[HISS] RbAuSe [Cmcm], (100) surface, 6.8 Å film: VBM depth below vacuum = 5.3 eV
[r²SCAN] (1 0 0) AgSbS2 surface [Pnma], slab thickness = 12.3 Å: VBM depth below vacuum = 5.7 eV